Calculated properties

crystal & space group & case & functional & remark & result \\
\hline
substitutional silicon at the Hf site in the 180° polarization domain wall lying on (100) in Pca2_1 Hf0.5Zr0.5O2 & - & same tetragonal pattern in both domains, no polar-layer offset, cation species alternating by plane along [001], defect charge 0, site (0, 0, 0) of the nonpolar parent cell, wall area per defect 51 Å², wall moving by the shift-inside path (O stays within its cation tetrahedron) & LDA on r²SCAN+rVV10 geometries & not checked against measurements; depends on the cell's width & barrier to domain-wall motion in the defect-free reference, same wall area 0.293 eV \\
splitting of chemisorbed SiF3N(CH3)2 into adsorbed SiF2N(CH3)2 and a fluorine adatom on Si-terminated C54-type TiSi2(111) & - & - & harmonic transition-state theory on rev-vdW-DF2 & this method missed its lab check on barriers; the saddle is mainly another motion than the bond's breaking & log10(kf/s⁻¹) at 200 °C 3.4; log10(kf/s⁻¹) at 300 °C 4.8; log10(kf/s⁻¹) at 400 °C 5.7; log10 of the reverse rate coefficient in s⁻¹ per surface site at 300 °C, for unit coverages of the reacting species 2.4; log10 of the reaction probability per gas-surface collision at 300 °C -8.1 \\
Nb & Im-3m & in tension along [110], other stresses relaxed & RPBE & not checked against measurements; in r2SCAN an instability sets in before the peak & engineering tensile strain at peak stress 37.5 % \\
the aqueous cleavage of the Si-O bond of SiF3-OSiH3 (a cluster model of SiO2) by NH2O⁻ & - & 3 further explicit waters, etchant at 1 mol/L, associative path & r²SCAN-D4/SMD//B3LYP-D4 & this method missed its lab check; no saddle was found, so a constrained structure stands in for it; in ωB97M-V/SMD it lies below a neighboring minimum, so is no barrier from that side & relative Gibbs energy of TS1 (Si-N bond forming and H transfer, 25 °C, separated reactants taken as zero) 31.3 kJ/mol \\
reaction cyclo[CCHCHCHCHCH]* → cyclo[CCCHCHCHCH]* + H* on Si-terminated hexagonal MoSi2(10-11) & - & - & rev-vdW-DF2 & not checked against measurements & energy of reaction with all species adsorbed separately -0.47 eV \\
amorphous 1:2:1 indium-gallium-zinc oxide & - & O atom (of those within 4 Å) whose 1s level changes most at an O vacancy holding one H (charge +1) & LAK ΔSCF on r²SCAN geometries & not checked against measurements; a learned potential made the glass; some sites include a lasting rearrangement of the glass & 1σ of the O 1s CLS (N = 12 sites) 0.35 eV \\
amorphous In-Ga-Zn oxide (In:Ga:Zn = 2:2:1) & - & O atom (bonded to 1 In, 1 Ga and 1 Zn at 1.84 to 2.17 Å), defect-free, quenched sample 1 & r²SCAN with semicore states & such values missed their lab check; a learned potential made the glass & C_Q(¹⁷O) 4.27 MHz \\
titanium monosilicide & Pnma & O interstitial migration, at the top of the highest barrier on the 3D diffusion pathway, 1 Si and 2 Ti neighboring O & DFT-r2SCAN & - & shortest O-Si interatomic distance 1.63 angstrom; shortest O-Ti interatomic distance 1.91 angstrom; O offset from the nearest ideal Si position 1.20 angstrom; jump length of O 1.96 angstrom \\
β-trisilicon tetranitride & P6_3/m & (Al_Si + H_i) complex, charge -1, spin 1/2, about Cs symmetry, nucleus: N with 3 Si at 1.74 Å, 2.51 Å from the atom with the most spin & DD-PBE0 on HSE06 geometries & this charge is never the stable one & ¹⁴N isotropic hyperfine coupling constant 4.39 MHz; axial part b of the ¹⁴N hyperfine interaction (A∥ = a_iso + 2b) 2.26 MHz; ¹⁴N nuclear quadrupole coupling constant -2.36 MHz; Voronoi spin population of the atom 0.036 electrons \\
gas-phase dissociative electron attachment e⁻ + Ti(MeCp)Br3 → TiBr3⁻ + MeCp & - & - & B2GP-PLYP-D3(BJ)//ωB97X-D3(BJ) & not checked against measurements & Eth (thermochemical, 0 K) 1.52 eV \\
(101) surface of α-cristobalite SiO2 with a single-silanol density of 4.9 nm⁻² & - & surface O atom (bonded to H and Si, and to Si of the adsorbate; donating an H bond to O; level with the adsorbate-free surface's top heavy atom) beside intact adsorbed SiF2, adsorbed at an areal density of 0.61/nm² & PBEsol ΔSCF on r²SCAN+rVV10 geometries & its lab check passed, but had no case like this; at best metastable, as a reacted form is lower & O 1s core-level binding energy (CLBE, from the surface's pre-adsorption vacuum level, aligned to one measured peak) 539.44 eV; oxygen 1s core-electron binding energy shift (ΔCEBE) from the same level in the substrate 1.50 eV \\
the reaction CH3C(C)CH3* → CH3C(C)CH2* + H* on Ru(10-11) & - & - & r²SCAN+rVV10//rev-vdW-DF2 & not checked against measurements & energy of reaction with all species adsorbed separately -0.67 eV \\
HCN adsorbed on Al-terminated θ-CuAl2(001) & - & - & rev-vdW-DF2 & the surface itself rearranges & zero-point energy change on adsorption (ΔZPE) 0.05 eV; q_ads (Bader) -2.64 e; change in work function due to adsorption of one adsorbate per 1.46 nm² 0.09 eV; highest unscaled harmonic adsorbate frequency ω_max 2906 cm^-1 \\
gas-phase reaction MoOF4 + Si(OH)(CH3)(OSiH3)2 → Mo(OSi(CH3)(OSiH3)2)(OH)F4 & - & second reactant: a molecular model of a silanol beside a methyl; surface modeled: a low-k organosilicate & ωB97M-V//ωB97X-D3(BJ) & not checked against measurements & enthalpy of reaction at 298 K 8.7 kJ/mol; reaction free energy ΔG at 100 °C and 1 bar 81.0 kJ/mol; reaction free energy ΔG at 200 °C and 1 bar 100.5 kJ/mol; reaction free energy ΔG at 300 °C and 1 bar 119.7 kJ/mol; reaction free energy ΔG at 400 °C and 1 bar 138.7 kJ/mol \\
clean Si0.5Ge0.5(001)-(2×1) surface, pseudomorphically strained to Si (−2.0% strain) & - & reaction AsH3(g) → AsH2* + H* (dissociative adsorption; AsH2 goes to the Ge atom and H to the Si atom) at the two atoms of one dimer (bare Si and bare Ge), cell cross-section 2.36 nm² parallel to the surface & transition-state theory on HSE06-D3(BJ)//r²SCAN+rVV10 & r2SCAN+rVV10 missed its lab check on barriers; a higher saddle may lie on the way; one random arrangement of the alloy & decadic logarithm of the rate per available site in 1/s, from the gas phase over the barrier, at 1 Torr and 400 °C 2.8; decadic logarithm of the rate per available site in 1/s, from the gas phase over the barrier, at 1 Torr and 600 °C 3.0; decadic logarithm of the rate per available site in 1/s, from the gas phase over the barrier, at 1 Torr and 800 °C 3.1; decadic logarithm of the rate per available site in 1/s, from the gas phase over the barrier, at 1 Torr and 1000 °C 3.2 \\
a-InGaZnO4 obtained at a quenching rate of 270 K ps⁻¹ & - & Ga atom (bonded to 4 O; 3.48 Å from the defect) at an O vacancy holding one H (charge -1; as H on metal; the missing O was bonded to 2 In and 1 Ga; nearest metals Zn at 1.7 Å, In at 2.0 Å, In at 2.5 Å, Zn at 3.0 Å and Ga at 3.5 Å) & LAK on r²SCAN geometries & such values missed their lab check; a learned potential made the glass; it may ionize in a larger cell; metals trap two of the electrons, and in HSE06 such forms are almost never as stable as charge +1 & ⁷¹Ga quadrupole coupling constant (C_Q) 19.3 MHz \\